Simulation summary

shorted capacitor of monoclinic (P21/c) Hf0.5Zr0.5O2 (001) between Ti-ended TiN(111) electrodes, 8 cation planes thick, ordered alloy, clamped to the polar phase's lattice, twofold axis a along the polar phase's long axis, rock-salt TiN strained to fit the film, abrupt single-domain model, at the narrower of its two interfaces by r2SCAN+rVV10 (remark: not checked against measurements; the film reconstructed here) → distance between the film's outermost cation plane and the first electrode plane 2.65 Å, buckling of the first electrode layer 0.15 Å, areal charge density σ of the nearer electrode half from Bader analysis 6.01 e/nm², mean Bader charge q_Bader of the film's outermost O -1.42 e, maximum height of the film's O atoms above its outermost cation plane 1.47 Å